Simulation summary

compound	space group	theory	shear modulus [GPa]	modulus of elasticity [GPa]
Ga$_{8}$GeO$_{14}$	No. 26	r2SCAN	54	139
Ba2MnTiO6	Fm-3m	r2SCAN+U	119	291
In$_{3}$Se$_{4}$	No. 166	r2SCAN+rVV10	20	51
KCu$_{2}$VS$_{4}$	No. 40	r2SCAN+rVV10	14	36